Calculated properties

[RPA@r2SCAN] VB2 (vanadium diboride) (space group R-3m): formation energy from the elements = -0.62 eV per atom; vs experiment: VB2 (P6/mmm): formation enthalpy = -203.76 kJ/mol (298 K)
[BEEF-vdW] Bi1 Se3 Sn1 (space group R-3): formation energy from the elements = -0.33 eV per atom
[vdW-DF2] Ga1 H1 Li1 Sb1 (space group P3m1): formation energy from the elements = -0.20 eV per atom
[DFT (r2SCAN)] C6 Pb1 Si5 (space group C222): formation energy from the elements = 0.03 eV per atom
[hybrid DFT (HSE06)] Al1 Ga2 In2 N5 (space group R3m): formation energy from the elements = -0.39 eV per atom
[optPBE-vdW] HfWC (space group P31m): formation energy from the elements = -0.46 eV per atom
[DFT (PBEsol)] Ag1 Ta1 Zr1 (space group P4/nmm): formation energy from the elements = -0.08 eV per atom
[DFT (r2SCAN)] Ca1 Cd1 Ge1 (space group P4/nmm): formation energy from the elements = -0.52 eV per atom
[DFT (r2SCAN)] Pd2AgZn (space group P4/mmm): formation energy from the elements = -0.39 eV per atom
[DFT (PBEsol)] Ga4 Lu2 Mn3 Ni1 (space group C222) (remark: not the ground state): formation energy from the elements = -0.30 eV per atom
[WC] As2 Nb1 Si2 Zr1 (space group P4mm): formation energy from the elements = -0.75 eV per atom
[RPA@r2SCAN] As1 Be1 Li1 (space group P63mc): formation energy from the elements = -0.58 eV per atom
[r2SCAN+SOC] Pt1 Sn8 Zn3 (space group Pm-3m): formation energy from the elements = 0.04 eV per atom
[DFT (r2SCAN)] Ga1 In3 (space group Pm-3m): formation energy from the elements = 0.08 eV per atom
[DFT (r2SCAN)] AgSn3 (space group R-3m): formation energy from the elements = 0.18 eV per atom
[optB88-vdW] Ag1 Ga1 Sc1 (space group P-6m2): formation energy from the elements = -0.45 eV per atom
[DFT (r2SCAN)] Ag2 Hg1 I4 (space group I-42m): formation energy from the elements = -0.47 eV per atom
[RPA@r2SCAN] Al1 Bi1 O4 (space group Cmmm): formation energy from the elements = -1.86 eV per atom
[PET-OMAD-S (machine-learned potential)] Al1 In2 N4 Sc1 (space group R-3m): formation energy from the elements = -0.69 eV per atom
[DFT (PBEsol)] MgYPdRh (space group F-43m): formation energy from the elements = -0.70 eV per atom
[DFT-LDA] As4 Ge1 Mg2 Si1 (space group I-4): formation energy from the elements = -0.28 eV per atom
[WC] Mg1 Pd1 Pt1 Ti1 (space group F-43m): formation energy from the elements = -0.75 eV per atom
[PET-OMat-S (machine-learned potential)] Ti4PtLi (space group P4/mmm): formation energy from the elements = -0.24 eV per atom
[RPA@r2SCAN] Ta3In (space group Cmmm): formation energy from the elements = 0.05 eV per atom
[rVV10] I6 Lu1 Sb1 (space group C2): formation energy from the elements = -1.21 eV per atom
[DFT-LDA] Al1 Ca1 Si1 Zn2 (space group Imm2): formation energy from the elements = -0.41 eV per atom
[DFT-LDA] Ti3MoIn2 (space group P4/mmm) (remark: doubtful: it includes the strain energy of another functional's geometry): formation energy from the elements = -0.26 eV per atom
[rev-vdW-DF2] Ni1 Ru1 Y2 (space group P4/mmm): formation energy from the elements = -0.41 eV per atom
[hybrid DFT (HSE06)] PbZn4Se3Te2 (space group R3m) (remark: doubtful: it includes the strain energy of another functional's geometry): formation energy from the elements = -0.63 eV per atom
[DFT (r2SCAN)] CaSnO3 (space group C2/m) (remark: doubtful: it includes the strain energy of another functional's geometry): formation energy from the elements = -2.40 eV per atom
[vdW-DF2] Cl6 Na1 Rb1 Sr2 (space group R3): formation energy from the elements = -2.55 eV per atom
[DFT (r2SCAN)] Al1 Ba3 Pd3 Si2 Zn3 (space group Cm): formation energy from the elements = -0.53 eV per atom